r2SCANh+SOC gives Ag3LaGa2O6 in C2/m, no. 12 (+1% uniaxial strain along [100]) a calculated smallest direct gap of 2.115 eV.